Computed values

* monoclinic Sc<sub>2</sub>Zr<sub>2</sub>O<sub>7</sub> (space group C2/m), (110) surface plane, slab thickness = 5.3 Å: HSE06 IP 7.6 eV
* trigonal Mg<sub>2</sub>Al<sub>2</sub>S<sub>3</sub>Te<sub>2</sub> (space group P-3m1), two-dimensional (2D) nanosheet, thickness of 2 layers: sX-LDA IP 5.8 eV
* MgCd3Zn2S6, (10-10) film, about 12 Å thick ({11-20} on the underlying hexagonal axes), with O for the outermost S: HSEsol IP 6.6 eV
* orthorhombic YNbN<sub>2</sub> (space group Pnma), (100) surface plane, slab thickness = 5.6 Å: r2SCAN IP 3.7 eV
* rhombohedral ScI<sub>3</sub> (space group R-3), two-dimensional (2D) nanosheet, 1L nanosheet: r2SCAN+D3(BJ) IP 6.5 eV
* monoclinic Cs<sub>2</sub>Tl<sub>3</sub>Cl<sub>5</sub> (space group C2/m), (100) surface plane, slab thickness = 20.0 Å: LDA IP 5.3 eV
* HfMo<sub>2</sub>O<sub>8</sub>, neutral O monovacancy (V<sub>O</sub>) (2-fold site) in a sheet, supercell of 33 atoms: PBEsol (remark: doubtful: the cell isn't fully relaxed) IP 6.4 eV
* MgZn2Te3 (space group C2221), (110) surface, 11.8 Å film: HLE16 IP 7.0 eV
* orthorhombic Pb<sub>2</sub>CdS<sub>3</sub> (space group Cmcm), (001) surface plane, slab thickness = 5.8 Å: MS1 IP 4.7 eV
* rhombohedral Ge<sub>6</sub>SiC (space group R3m), (11-20) surface plane, slab thickness = 9.5 Å: r2SCAN+SOC IP 4.7 eV
* tetragonal CsNaTe (space group P4/nmm), (100) surface plane, slab thickness = 13.1 Å: MVS IP 4.1 eV
* 1T-HfSe2 (space group P-3m1), sheet, 2 layers: rev-vdW-DF2 IP 5.7 eV
* rhombohedral LiInSe<sub>2</sub> (space group R-3m), (11-20) surface plane, slab thickness = 11.7 Å: optB88-vdW IP 5.6 eV
* LaYAsSb (space group R3m), (11-20) surface, 6.5 Å film: AM05 IP 3.3 eV
* NaO (space group P63/mmc), (11-20) surface, 9.2 Å film: r2SCAN+D4 IP 3.4 eV
* orthorhombic Sr<sub>2</sub>CaP<sub>4</sub> (space group Fdd2), (010) surface plane, slab thickness = 4.3 Å: PBEsol IP 3.2 eV
* CsAgTeCl6 (space group P312), (11-20) surface, 10.4 Å film: HISS IP 7.6 eV
* monoclinic ordered Hf<sub>0.5</sub>Ti<sub>0.5</sub>SSe (space group Pm), two-dimensional (2D) nanosheet, 1L nanosheet: HSE06+D3 IP 6.0 eV
* Rb3Na2AuSb2 (space group R-3m), (11-20) surface, 11.5 Å film: r2SCAN IP 2.7 eV
* rhombohedral InGa<sub>2</sub>B<sub>2</sub>P<sub>5</sub> (space group R3m), (11-20) surface plane, slab thickness = 5.4 Å: PBEsol (remark: doubtful: the cells may differ in a second way, such as a distortion that only some of them made, so their differences needn't come from the stated change) IP 4.6 eV
* monoclinic PbMn<sub>2</sub>I<sub>6</sub> (space group C2/m), two-dimensional (2D) nanosheet, thickness of 2 layers: r2SCAN+D3(BJ) IP 6.1 eV
* monoclinic Pb<sub>4</sub>SnS<sub>3</sub>Se<sub>2</sub> (space group Cm), (010) surface plane, slab thickness = 4.2 Å: PBEsol IP 4.8 eV
* monoclinic Mg<sub>2</sub>NiBr<sub>6</sub> (space group C2/m), two-dimensional (2D) nanosheet, thickness of 2 layers: LDA IP 6.8 eV
* monoclinic LaBiO<sub>2</sub>Se (space group P2<sub>1</sub>/m), (010) surface plane, slab thickness = 8.1 Å: LDA IP 4.6 eV
* tetragonal AlN (space group P4<sub>2</sub>/mnm), (110) surface plane, slab thickness = 16.8 Å: HLE17 IP 6.8 eV; vs experimental value: AlN (P63mc): ionisation energy = 9.5 eV (air-exposed epitaxial film, unchanged after sputter and anneal, synchrotron ARUPS)
* monoclinic InAlTe<sub>3</sub> (space group P2<sub>1</sub>/c), (010) surface plane, slab thickness = 8.1 Å: r2SCAN IP 5.7 eV
* triclinic W<sub>2</sub>RuSe<sub>4</sub> (space group P-1), (010) surface plane, slab thickness = 13.2 Å: PBEsol IP 4.8 eV
* orthorhombic UO<sub>2</sub>Br (space group Cmcm), two-dimensional (2D) nanosheet, 1L nanosheet: rev-vdW-DF2+U IP 7.6 eV
* ScInN2 (space group P3m1), (11-20) surface, 3.6 Å film: N12 IP 4.3 eV
* monoclinic ordered Si<sub>0.5</sub>Ge<sub>0.5</sub> (space group C2/m), (001) surface plane, 20.1 Å layer with hydrogen surface passivation: LDA (remark: doubtful: the cell's symmetry or starting geometry may have kept it from a lower structure) IP 4.6 eV
* Sr<sub>2</sub>SeBr<sub>2</sub>, two-dimensional (2D) nanosheet: r2SCAN IP 7.0 eV
* CdSn4Te5 (space group I4/m), (100) surface, 9.8 Å film: r2SCAN IP 4.2 eV